DFT results

At the PBEsol on rescaled r2SCAN geometries level, Br at a vacancy trap on the Al sublattice of trigonal Ni2Al3 in #164 (lowest-energy Al site, Br coordinated by 5 Ni and 3 Al) (remark: not checked against measurements; the lowest interstitial has a host atom off its site, which may take a high barrier to reach; includes the vacancy's move to another kind of site) shows a binding energy of interstitial Br to the vacancy (positive if they attract, without zero-point energy) of 3.35 eV and a binding energy of interstitial Br to the vacancy (positive if they attract, with zero-point energy from r2SCAN) of 3.36 eV.